Calculated properties

crystal  space group  system  functional  DOS near E_F (about ±0.2 eV) [states/eV per atom]
Mg3Sc2Co2 intermetallic  C2/m  -0.8% uniaxial strain along [001]  vdW-DF  0.700